Computed values

Q: What does r2SCAN give for La4CoIn12 in Im-3m?
A: The magnetic moment is 0.00 μB per atom.

Q: What does r2SCAN+rVV10 give for In₂PmCsBr₆ in #146?
A: The nearest neighbours (Pm–Br) is 2.85 Å, the nearest neighbours (In–Br) is 3.12 Å and the nearest neighbours (Cs–Br) is 3.46 Å.

Q: What does r2SCAN give for YSn5 in Cmmm?
A: The states at Fermi level with spin-orbit coupling is 0.54 per eV per atom.

Task: estimate the r2SCAN+U result for U₂O₂Cl₄F in #65.
Answer: magnetic moment 0.00 μB per atom

Q: What does r2SCAN give for ScMg5Cu6 in Cmmm?
A: The states at the Fermi level is 0.36 per eV per atom.

Q: What does r2SCAN give for Ga₂Zn₄Y in #65?
A: The resistivity times mean free path along worst axis is 14.0 ×10⁻¹⁶ Ω m².

Task: estimate the r2SCAN+rVV10 result for Sn₂Cu₂Ca₃P₄ in #164.
Answer: mean Bader charge (Ca) 1.43 e, mean Bader charge (Cu) -0.09 e, mean Bader charge (Sn) 0.65 e and mean Bader charge (P) -1.35 e

Q: What does r2SCAN give for Al₆CuSi₂ in #189?
A: The mean Bader charge (Cu) is -3.37 e, the mean Bader charge (Al) is 1.42 e and the mean Bader charge (Si) is -2.57 e.